crystal; symmetry; system; theory; remark; Q_vac (equilibrium, from the most stable site) [eV]
Nb; Im-3m; dissolved Cd; RPBE on r2SCAN geometries; the same calculation in r2SCAN missed its lab check on differences between solutes; 3.04